DFT results

N-decorated regular Si-Si bond near the Si4O5N2/Si(001) interface, 0.1 Å deep in a-Si4O5N2, measured from interface 2 by HISS (remark: one site in one model; a lower state of another sort isn't counted; the defect moves or rebonds away from this site; not checked against measurements) -> N binding energy with respect to the isolated atom, Fermi energy at the valence-band edge of Si (positive if binding is favourable) 6.08 eV, binding energy E_b with respect to a free N atom (E_F at the Si CBM, E_b > 0 if bound) 6.14 eV
As vacancy with added N near the Al2O3/Ga-terminated GaAs(001) interface, 1.7 Å below interface 1 on the GaAs side, top Al2O3/cation-terminated GaAs(001) interface by HSE06 (remark: one site in one model; the defect moves or rebonds away from this site; includes a wider rearrangement of the stack; not checked against measurements) -> nitrogen binding energy (positive when bound, relative to the free atom) for a charge-conserving reaction at q = 0 5.84 eV